r2SCAN+rVV10 run on ruthenium gallium phosphide (Ru2GaP) (P21), (011) facet finished: γ_surf = 2.24 J/m²